FeSr₂O₃Br (P4/nmm) (at 600 K) was studied in r2SCAN+U+rVV10, where its cutoff frequency for 50% of the phonon heat transport equals 64 1/cm and its cutoff frequency for 90% of the phonon heat transport equals 332 1/cm.
Within DFT-r2SCAN, MgTiO3 (P-1) (at 300 K) is found to have a cutoff frequency for 50% of the phonon heat transport of 70 1/cm and a cutoff frequency for 90% of the phonon heat transport of 201 1/cm.
sodium metaborate (NaBO₂) (R3̄c) (at 300 K) was studied in DFT-r2SCAN, where its cutoff frequency for 50% of the phonon heat transport equals 68 1/cm and its cutoff frequency for 90% of the phonon heat transport equals 197 1/cm.
Ba2Zn2Sb2O (P63/mmc) (at 300 K) was studied in r2SCAN+rVV10, where its cutoff frequency for 50% of the phonon heat transport equals 50 1/cm and its cutoff frequency for 90% of the phonon heat transport equals 109 1/cm.